{"compound": "hydroxylated rutile SnO2(110), with 4.7 terminal OH and 4.7 bridging OH per nm², after adsorbing 1.6 HF per nm²", "system": "1.29 nm² cell", "method": "r2SCAN+rVV10", "remark": "sensitive to the slab's thickness", "mean Bader charge (added H bonded to 1 O) [e]": 0.61, "mean H-O bond length (added H bonded to 1 O) [Å]": 0.966}
{"compound": "non-crystalline InGaZnO₄ carrying 6.9 OH per nm² of surface", "system": "N atom (bonded to 2 C and Si) of intact adsorbed SiH(NMe2)3, coverage 0.86 per nm²", "method": "PBEsol ΔSCF on r2SCAN+rVV10 geometries", "remark": "not checked against measurements; one small patch, and a learned potential made the glass; the surface is metastable, as it has a lower form; at best metastable, as a reacted form is lower", "core-level N 1s binding-energy shift (relative to N bonded to 2 C and Si in gaseous SiH(NMe2)3) [eV]": -1.07}
{"compound": "β-N₄Si₃", "system": "complex of a hydrogen interstitial defect and phosphorus incorporated on the silicon sublattice, charge 0, Cs symmetry, local vibrational mode: the highest of 3, mainly a stretch of N-H", "method": "r²SCAN", "anharmonic fundamental wavenumber (along this mode alone) [cm-1]": 3512, "anharmonic first-overtone wavenumber [cm-1]": 6890, "anharmonic fundamental wavenumber (with D in place of H) [cm-1]": 2588, "anharmonic H/D wavenumber ratio": 1.357, "anharmonic change of the wavenumber (from the harmonic one) [%]": -3.6}
{"compound": "MgO", "system": "lithium incorporated on the magnesium sublattice, with the pure elements as reservoirs", "method": "rev-vdW-DF2 with HSE06 band edges", "remark": "not checked against measurements", "formation energy with Fermi level in mid gap [eV]": 1.47, "most stable charge with Fermi level in mid gap [e]": -1}
{"compound": "gaseous C2H6", "method": "PBE0-D3(BJ)", "C-H distance [Å]": 1.09, "C-C distance [Å]": 1.52}
{"compound": "the reactant complex of the gas-phase abstraction TiCl4 + SiH3 → TiCl3 + SiH3Cl", "system": "doublet", "method": "ωB97X-D3(BJ)", "Ti-Cl distance (bond that the reaction breaks) [Å]": 2.16, "Ti-Cl Mayer bond order (bond that the reaction breaks)": 1.17, "Si-Cl distance (bond that the reaction forms) [Å]": 3.56, "Si-Cl Mayer bond order (bond that the reaction forms)": 0.00}
{"compound": "non-crystalline Al₂O₃ with 7.2 surface OH groups per square nanometer", "system": "reaction O-H* + Ru(tmm)(CO)3 → O-Ru(CO)3(tmm·H)* (Ru(tmm)(CO)3 = tricarbonyl(trimethylenemethane)ruthenium) at a full inhibitor layer of (dimethylamino)trimethylsilane (bound by SiMe3(NMe2) + H* → SiC3H9* + C2H7N; 2.7 per nm²), less one molecule per cell,, 1.11 nm² cell", "method": "r2SCAN+rVV10", "remark": "one patch of a glass that a learned potential made; the slab has a lower form", "Bader charge of the reacting Ru atom at the transition state [e]": 0.95, "Bader charge of the reacting C atom at the transition state [e]": -0.15}
{"compound": "reaction SiI* → I* + Si* on Si-terminated MnP-type RhSi(011) (axes b < a < c)", "method": "rev-vdW-DF2", "remark": "not checked against measurements", "reaction energy (each species adsorbed separately) [eV]": -0.35}
{"compound": "unfunctionalized (101̄0) face of ZnO in the wurtzite structure", "system": "C atom (in C3H8N; bonded to 2 H, N and C) of the adsorbed product of the step Hf(NEtMe)4 → Hf(NEtMe)3* + NEtMe*, coverage 0.75 per nm²", "method": "r2SCAN+rVV10", "remark": "the product may have lower forms", "shortest bond length C-H [Å]": 1.09, "longest bond length C-H [Å]": 1.10, "bond length C-N [Å]": 1.48, "bond length C-C [Å]": 1.52, "height above the adsorbate-free surface's top heavy atom [Å]": 2.3}
{"compound": "Pca2_1 Hf₀.₅Zr₀.₅O₂:W with 6.25% W and 3.12% charge-compensating vacancies, both on the cation sublattice", "system": "stress-free, one quasi-random Zr15Hf14W2O64 cell, single domain, axis 1 the long one and 3 along the polarization as counted from fluorite", "method": "r²SCAN", "remark": "not checked against measurements", "piezoelectric constant e33 [C/m²]": -1.84, "piezoelectric constant e31 [C/m²]": -3.18, "piezoelectric constant e32 [C/m²]": -2.17, "piezoelectric constant e15 [C/m²]": -0.46, "piezoelectric constant e24 [C/m²]": 0.47}
{"compound": "bixbyite O₃Y₂", "system": "interstitial oxygen, charge -1, spin 1/2, about C1 symmetry, nucleus: Y with 6 O at 2.24 to 2.32 Å, 3.96 Å from the atom with the most spin", "method": "HSE", "remark": "this charge is never the stable one; the isotropic part lacks core polarization", "principal ⁸⁹Y hyperfine value (smallest in size) [MHz]": -0.15, "principal ⁸⁹Y hyperfine value (middle in size) [MHz]": -0.20, "principal ⁸⁹Y hyperfine value (largest in size) [MHz]": -2.28}
{"compound": "CH₃CH₂OH* + Cl* → CH₃CH₂O* + HCl* step on the (0001) surface of Ru", "method": "optB88-vdW//rev-vdW-DF2", "remark": "not checked against measurements", "reaction energy (each species adsorbed separately) [eV]": 1.22}
{"compound": "amorphous HfO2 and amorphous SiO2 between TiN(001) electrodes with 1.7 more O per nm²", "system": "N atom (bonded to 5 Ti at 2.03 to 2.13 Å; 3.5 Å from the defect's centre; in the electrode's outer plane against the amorphous HfO2) at Si on Hf's site (3.4 Å into the amorphous HfO2 from the electrode's outer plane) in a stack", "method": "PBEsol ΔSCF on r2SCAN geometries", "remark": "atoms' shifts narrowly missed their lab check; one small model of the interface; includes a wider rearrangement of the stack", "core-level N 1s binding-energy shift (relative to the same atom without the defect) [eV]": -0.24, "initial-state part of the N 1s shift (relative to the same atom without the defect) [eV]": -0.24, "final-state (screening) part of the N 1s shift (relative to the same atom without the defect) [eV]": 0.00}
{"compound": "wurtzite-phase AlN(0001) layer between two platinum (111) contacts held at the same potential", "system": "8 cation planes thick, fcc Pt strained to fit the film, abrupt single-domain model", "method": "PBEsol with a finer k-mesh on r2SCAN+rVV10 geometries", "remark": "the same calculation in HSE06 missed its lab check; an electrode reconstructed", "electron barrier (interface that the polarization points away from) [eV]": 2.98, "electron barrier (interface that the polarization points toward) [eV]": 2.97, "hole barrier (interface that the polarization points away from) [eV]": 1.24, "hole barrier (interface that the polarization points toward) [eV]": 1.24}
{"compound": "alpha-quartz SiO2", "space_group": "P3221", "system": "Hf on Si's site next to a vacancy of O, net spin 0 μB at charge 0 and 1 μB at charge -1", "method": "DD-r2SCAN", "remark": "the same atoms are lower as another defect; such values missed their lab check", "emission width at 0 K (hole capture at charge -1) [eV]": 0.61}
{"compound": "gaseous Mo(CO)2", "system": "name: dicarbonylmolybdenum", "method": "r2SCAN-D4//ωB97X-D3(BJ)", "remark": "the singlet is spin-contaminated, so the true gap may differ much; a ground state's spin is unsure", "electronic energy of the singlet relative to the triplet [eV]": 0.10}
{"compound": "chromium adatom on freestanding polycrystalline-type graphene with a 21.8° tilt grain boundary of pentagon-heptagon (5-7) dislocations", "system": "at the transition state for passing through", "method": "r2SCAN+rVV10", "distance from the sheet's mid-plane [Å]": 0.10, "Bader charge of Cr [e]": 1.26, "Hirshfeld moment of Cr [μB]": 2.50, "net spin moment [μB]": 3.01, "shortest Cr-C distance [Å]": 1.79, "deformation energy of the sheet [eV]": 8.21}
{"compound": "bare NiAl(110)", "system": "C atom (bonded to 2 H and 2 C) of intact adsorbed CpH, coverage 1.08 per nm²", "method": "r2SCAN+rVV10", "bond length C-H [Å]": 1.10, "shortest bond length C-C [Å]": 1.52, "longest bond length C-C [Å]": 1.53, "height above the adsorbate-free surface's top heavy atom [Å]": 2.5}
{"compound": "a 4-atom Au cluster on bare TiN(111), ending in Ti", "system": "lowest form found, unreacted with the surface", "method": "RPBE", "remark": "the same calculation in r2SCAN+rVV10 missed its lab check; the slab's magnetism may be an artefact", "energy per atom relative to the bulk metal [eV]": -1.12, "binding energy per atom against free atoms (positive if bound) [eV]": 3.57, "energy to split into adsorbed clusters of 2 and 2 atoms [eV]": -0.01}
{"compound": "elementary step *AlH₃(N(CH₃)₃) → *AlH₃ + *N(CH₃)₃ on the (111) surface of iridium", "method": "harmonic transition-state theory on rev-vdW-DF2", "remark": "this method missed its lab check on barriers; it probably has a faster way to split; only an estimate, as no saddle converged", "log10 of the forward rate constant in s⁻¹ (200 °C)": -3.8, "log10 of the forward rate constant in s⁻¹ (300 °C)": -0.7, "log10 of the forward rate constant in s⁻¹ (400 °C)": 1.5, "log10 of the reaction probability per collision from the gas (300 °C)": 0.0}
{"compound": "the gas-phase dissociation AlHF → AlF + H", "method": "ωB97M-V//ωB97X-D3(BJ)", "remark": "not checked against measurements", "bond dissociation energy at 0 K [eV]": 1.22}
{"compound": "Mo", "space_group": "Im3̄m, cubic", "system": "nickel diffusing by the vacancy mechanism, on Mo's site, paired with a vacancy of Mo", "method": "optB86b-vdW on r2SCAN geometries", "remark": "the same calculation in r2SCAN missed its lab check on differences between solutes", "activation energy of diffusion with equilibrium vacancies [eV]": 3.70, "activation energy of diffusion at a fixed vacancy concentration [eV]": 0.80}
{"compound": "amorphous indium gallium zinc oxide with an atomic ratio of In:Ga:Zn = 3:1:1", "system": "In atom (bonded to 5 O at 2.06 to 2.17 Å), defect-free, quenched sample 4", "method": "HSE06 on r2SCAN geometries", "remark": "such values missed their lab check, which had only other elements; a learned potential made the glass", "quadrupole coupling C_Q of ¹¹⁵In [MHz]": 137}
{"compound": "Si", "system": "aluminum interstitial defect, in the lowest form on its migration path", "method": "r²SCAN", "remark": "a rival form or path lies close; this method missed its lab check", "isotropic principal value of the elastic dipole (positive if it expands the crystal) (charge +1, Fermi level at the valence band top) [eV]": 7.2}
{"compound": "monoclinic HfO2", "space_group": "P21/c", "system": "Si on Hf's site next to Sn on Hf's site, charge 0, C1 symmetry", "method": "HSE06 at r2SCAN's lattice", "mean distance from Si to 4 O neighbours (for the defect's Si) [Å]": 1.663}
{"compound": "near-interfacial V_O in model 2 of an amorphous SiO₂/InGaZnO₄ bilayer, both layers amorphous", "system": "5.2 Å into the amorphous InGaZnO4 from interface 1, at a site bonded to 1 Ga + 1 In + 2 Zn", "method": "HSE", "remark": "one site in one model; one charge is only metastable; the glass itself may hold the carrier; a nearby site is lower; a lower state of another sort isn't counted; not converged with the cell's size; a lower structure may be missing; this method missed its lab check; includes rebonding", "vertical level above valence band of amorphous InGaZnO4 (charge +1 to +2) [eV]": 0.66, "relaxation energy after the vertical transition (charge +1 to +2) [eV]": 2.43, "mass-weighted displacement ΔQ between the charge states (+2/+1) [amu^½ Å]": 18.7}
{"compound": "YAG (Al₅O₁₂Y₃)", "space_group": "Ia3̄d, cubic", "system": "copper interstitial defect", "method": "HSE", "remark": "this charge state isn't settled", "distance from the Cu atom to its nearest neighbour, O (charge +3) [Å]": 1.80, "distance from the Cu atom to its nearest neighbour, O (charge +2) [Å]": 1.80, "distance from the Cu atom to its nearest neighbour, O (charge +1) [Å]": 1.78, "distance from the Cu atom to its nearest neighbour, O (charge -1) [Å]": 2.00}
{"compound": "rutile-phase TiO₂ containing 2 Y in place of Ti and 1 vacant O site per 8 formula units", "system": "lowest arrangement found, (110) film clamped to the lattice of SnO2, space group Imm2, the ideal rutile cell's axes a ≤ b, single domain at 0 K and fixed strain", "method": "LDA", "remark": "the same calculation in r2SCAN+rVV10 missed its lab check; for one orientation of the dopants; r2SCAN+rVV10 missed a lab check of how strain shifts anatase's soft mode; undoped rutile TiO2 comes out much too soft", "polarization induced by 1 MV/cm (normal to the film, in the softer sense) [μC/cm²]": 1.19, "energy density stored at 1 MV/cm (normal to the film, in the softer sense) [J/cm³]": 0.60}
{"compound": "gaseous SeI", "system": "name: selenium monoiodide", "method": "r2SCAN-D4//ωB97X-D3(BJ)", "remark": "not checked against measurements; probably a little low, as the bonds to iodine come out too short", "vertical electron affinity [eV]": 2.25, "anion vertical detachment energy [eV]": 2.37}
{"compound": "Pt(CH₂CHCH₂)₂ + HCl → Pt(CH₂CHCH₂)Cl + CH₃CHCH₂ TS (protolysis, gas phase)", "system": "singlet path", "method": "ωB97X-D3(BJ)", "H-C distance (forming bond) [Å]": 1.34, "H-C Mayer bond order (forming bond)": 0.47}
{"compound": "PtSi", "space_group": "Pnma, orthorhombic", "system": "unsupported nanowire of diameter 1.03 nm with its axis along [010], made, 20 atoms per repeat, as Pt10Si10", "method": "PBEsol + non-self-consistent spin-orbit coupling on rescaled r2SCAN geometries", "density of states at the Fermi level [states/(eV atom)]": 0.409}
{"compound": "Ta(C₂H₄)F₄(ads) → TaF₄(ads) + C₂H₄(ads) on Al₃Ta(110) with Al termination", "method": "harmonic transition-state theory on r2SCAN+rVV10//rev-vdW-DF2", "remark": "the same calculation in rev-vdW-DF2 missed its lab check on barriers", "log10 of the forward rate constant in s⁻¹ (200 °C)": 4.4, "log10 of the forward rate constant in s⁻¹ (300 °C)": 6.1, "log10 of the forward rate constant in s⁻¹ (400 °C)": 7.4, "log10 of the backward rate constant in s⁻¹ (300 °C, per site at unit coverages)": 10.8}